As measured, NpAs2 (P4/nmm) has a = 3.962, c = 8.115 Å (ZrSiS type). When NpAs2 (P4/nmm) is calculated with PBEsol, the lattice parameter a is 3.908 Å and the c is 7.890 Å.
When a Zn_In center in Ba9In4N (#2) (sublattice concentration 1/8) is calculated with r2SCAN, the lattice parameter a is 5.939 Å, the unit cell dimension b is 10.29 Å, the c is 10.41 Å, the mean dopant–neighbour distance over the 10 closest atoms is 3.851 Å and the volumetric strain based on volume per atom is -0.942 %.
When a Hf_Ta center in NTa3Zn2 (#213) (sublattice concentration 1/12) is calculated with r2SCAN, the lattice parameter a is 6.972 Å, the mean dopant–neighbour distance over the 2 closest atoms is 2.202 Å and the volumetric strain based on volume per atom is 0.906 %.
We ran r2SCAN on an In_Hg center (site 1 of 2) in Cd3Hg2MgTe6 (#1) (sublattice concentration 1/4) and found that its lattice parameter a is 4.661 Å, its unit cell dimension b is 8.080 Å, its c is 12.27 Å, its mean dopant–neighbour distance over the 4 closest atoms is 2.885 Å and its volumetric strain based on volume per atom is 1.552 %.
We ran PBEsol on a Sn_Mg center in NiAs-type MgTe (sublattice concentration 1/24) and found that its lattice parameter a is 4.189 Å, its c is 6.857 Å, its mean dopant–neighbour distance over the 6 closest atoms is 3.067 Å and its volumetric strain based on volume per atom is 1.152 %.
We ran r2SCAN on Al3As4Ga (#156) and found that its lattice parameter a is 4.002 Å and its c is 13.17 Å.
When a Ga_Al center in AlOSc3 (#221) (sublattice concentration 1/8) is calculated with r2SCAN, the lattice parameter a is 4.367 Å, the mean dopant–neighbour distance over the 12 closest atoms is 3.083 Å and the volumetric strain based on volume per atom is -0.295 %.
When Ti4GaC2S (P-6m2) is calculated with r2SCAN, the lattice parameter a is 3.136 Å and the c is 12.26 Å.
We ran HSE06 on Sc substituting for La in LaCu3S3 (R-3) (1 in 4) and found that its lattice parameter a is 6.790 Å, its c is 19.53 Å, its mean dopant–neighbour distance over the 6 closest atoms is 2.679 Å and its volumetric strain based on volume per atom is -3.184 %.
We ran r2SCAN on a Cd_Cu center in stannite CoCu2GeS4 (sublattice concentration 1/8) (remark: not the ground state) and found that its lattice parameter a is 5.297 Å, its c is 10.59 Å, its mean dopant–neighbour distance over the 4 closest atoms is 2.490 Å and its volumetric strain based on volume per atom is 2.363 %.
When F3InMn (#2) is calculated with r2SCAN (remark: not the ground state), the lattice parameter a is 4.151 Å, the unit cell dimension b is 5.745 Å and the c is 7.896 Å.
We ran r2SCAN on Ge6Si3Sn7 (#6) and found that its lattice parameter a is 5.951 Å, its unit cell dimension b is 4.245 Å and its c is 17.27 Å.
When Cs3ReO4 (Imm2) is calculated with PBEsol, the lattice parameter a is 6.494 Å, the unit cell dimension b is 9.416 Å and the c is 6.329 Å.
We ran HSE06 on BeTlCl3 (C2/m) and found that its lattice parameter a is 11.24 Å, its unit cell dimension b is 8.840 Å, its c is 5.518 Å, its D_calc is 3.887 g/cc, its mean NN distance is 2.247 Å and its β (conventional cell) is 94.62 degrees.
When a Si_N center (site 1 of 8) in InN2Sc (#160) (sublattice concentration 1/24) is calculated with r2SCAN, the lattice parameter a is 3.278 Å, the c is 63.64 Å, the mean dopant–neighbour distance over the 6 closest atoms is 2.501 Å and the volumetric strain based on volume per atom is 2.910 %.
When Sb substituting for Po in TiPo (P63/mmc) (1 in 18) is calculated with r2SCAN (remark: doubtful: the cells may differ in a second way, such as a distortion that only some of them made, so their differences needn't come from the stated change), the lattice parameter a is 3.927 Å, the c is 7.265 Å, the mean dopant–neighbour distance over the 6 closest atoms is 2.698 Å and the volumetric strain based on volume per atom is 2.888 %.
When a Ni_Pt center (next to 2 Cu and 10 Pt) in CuPt8 (#139) (12.5% Ni doping) is calculated with PBEsol, the lattice parameter a is 8.132 Å, the c is 3.862 Å, the mean dopant–neighbour distance over the 12 closest atoms is 2.683 Å and the volumetric strain based on volume per atom is -3.271 %.
When an As_Te center in PtTe (#166) (sublattice concentration 1/14) is calculated with r2SCAN+D3(BJ), the lattice parameter a is 3.943 Å, the c is 20.08 Å, the mean dopant–neighbour distance over the 3 closest atoms is 2.432 Å and the volumetric strain based on volume per atom is -1.200 %.
We ran r2SCAN on a P_N center (site 2 of 5) in Ga3N5Sr3 (#2) (sublattice concentration 1/20) and found that its lattice parameter a is 5.972 Å, its unit cell dimension b is 7.319 Å, its c is 8.771 Å, its mean dopant–neighbour distance over the 2 closest atoms is 2.282 Å and its volumetric strain based on volume per atom is 2.849 %.
When Cd8SSe3Te4 (P3m1) is calculated with r2SCAN, the lattice parameter a is 4.464 Å and the c is 29.22 Å.
When an Ag_Zn center in CNi6Zn2 (#225) (sublattice concentration 1/8) is calculated with r2SCAN, the lattice parameter a is 7.251 Å, the mean dopant–neighbour distance over the 12 closest atoms is 2.616 Å and the volumetric strain based on volume per atom is 1.049 %.
When Al2HgSeTe3 (#1) is calculated with HSE06, the lattice parameter a is 6.123 Å, the unit cell dimension b is 6.155 Å and the c is 7.199 Å.
We ran r2SCAN on a Pd_Pt center (site 2 of 3) in Cu4MoPt5 (#123) (20% Pd doping) and found that its lattice parameter a is 2.762 Å, its c is 18.05 Å, its mean dopant–neighbour distance over the 12 closest atoms is 2.721 Å and its volumetric strain based on volume per atom is -0.223 %.
When an O_F center in matlockite-type BaFI (#129) (sublattice concentration 1/8) is calculated with r2SCAN, the lattice parameter a is 4.705 Å, the c is 7.940 Å, the mean dopant–neighbour distance over the 4 closest atoms is 2.707 Å and the volumetric strain based on volume per atom is 0.224 %.
We ran r2SCAN on Ti5VIr6 (Immm) and found that its lattice parameter a is 4.148 Å, its unit cell dimension b is 6.969 Å, its c is 12.22 Å, its D_calc is 13.58 g/cc, its mean NN distance is 2.608 Å and its minimum interatomic distance is 2.578 Å.
We ran PBEsol on TiCoPtAl (I-4m2) and found that its lattice parameter a is 3.903 Å and its c is 7.030 Å.
When a Zn_Cu center in Cu2S3Si (#36) (sublattice concentration 1/12) is calculated with HSE06, the lattice parameter a is 6.411 Å, the unit cell dimension b is 11.01 Å, the c is 6.143 Å, the mean dopant–neighbour distance over the 4 closest atoms is 2.357 Å and the volumetric strain based on volume per atom is 1.078 %.
We ran r2SCAN on an Au_Ag center in Ag2S4SnZn (#121) (sublattice concentration 1/8) and found that its lattice parameter a is 5.481 Å, its c is 12.20 Å, its mean dopant–neighbour distance over the 4 closest atoms is 2.674 Å and its volumetric strain based on volume per atom is 0.048 %.
We ran r2SCAN on GeVY (#129) and found that its lattice parameter a is 3.887 Å, its c is 7.724 Å, its D_calc is 6.048 g/cc, its mean NN distance is 2.703 Å and its minimum interatomic distance is 2.599 Å.
We ran r2SCAN on a Ge_As center (site 6 of 6) in Al2As6Ga3In (#1) (sublattice concentration 1/12) and found that its lattice parameter a is 4.053 Å, its unit cell dimension b is 7.048 Å, its c is 10.78 Å, its mean dopant–neighbour distance over the 4 closest atoms is 2.446 Å and its volumetric strain based on volume per atom is 0.379 %.
When a Li_Hf center in cubic Hf3N4 (#220) (sublattice concentration 1/12) is calculated with r2SCAN, the lattice parameter a is 6.684 Å, the mean dopant–neighbour distance over the 8 closest atoms is 2.384 Å and the volumetric strain based on volume per atom is -1.022 %.
When AlAsIn3Sb3 (#5) is calculated with r2SCAN, the lattice parameter a is 8.984 Å, the unit cell dimension b is 12.66 Å and the c is 4.494 Å.